lone nitrogen adatom on otherwise adsorbate-free β-Si3N4(0001) by GGA-PBEsol (remark: not checked against measurements; the surface is metastable, as it has a lower form) → atomic adsorption energy with respect to the isolated atom (negative means binding) -4.406 eV
single adatom of Nb on a one-layer-thick WSe2 sheet by HSE06+D3(BJ)//r2SCAN+rVV10 (remark: the same calculation in r2SCAN+rVV10 missed its lab check on metal adatoms; the adatom is metastable, as it's lower once it enters or rearranges the surface) → atomic adsorption energy with respect to the isolated atom (negative means binding) -1.930 eV
a single Ni adatom on Rh(111) under 3% of biaxial compression by r2SCAN+rVV10 (remark: this method missed its lab check on metal adatoms; functionals disagree on its spin; the slab's magnetism may be an artefact) → atomic adsorption energy with respect to the isolated atom (negative means binding) -3.778 eV
single Mg adatom on 4H-SiC(0001), with one H on each top Si atom by GGA-PBEsol (remark: the same calculation in r2SCAN+rVV10 missed its lab check on metal adatoms) → atomic adsorption energy with respect to the isolated atom (negative means binding) -0.064 eV
lone Co adatom on the Bi-alloyed Al(111) surface, with Bi in 25% of top-layer sites by r2SCAN+rVV10 (remark: this method missed its lab check on metal adatoms; the adatom is metastable, as it's lower once it enters or rearranges the surface; the adatom is partly embedded, or the surface buckles under it; the added element's arrangement is assumed) → atomic adsorption energy with respect to the isolated atom (negative means binding) -4.063 eV
isolated Co adatom on 2 ML of pseudomorphic Ru on Cu(111) by RPBE (remark: the same calculation in r2SCAN+rVV10 missed its lab check on metal adatoms; the adatom is partly embedded, or the surface buckles under it; probably depends on the cell's size; the added element's arrangement is assumed) → atomic adsorption energy with respect to the isolated atom (negative means binding) -3.925 eV
lone W adatom on the Au-alloyed Ru(0001) surface, with Au in 25% of top-layer sites by r2SCAN+rVV10 (remark: this method missed its lab check on metal adatoms; the slab's magnetism may be an artefact; the added element's arrangement is assumed) → atomic adsorption energy with respect to the isolated atom (negative means binding) -6.921 eV
a single Fe adatom on Ag(100) by RPBE (remark: the same calculation in r2SCAN+rVV10 missed its lab check on metal adatoms) → atomic adsorption energy with respect to the isolated atom (negative means binding) -2.030 eV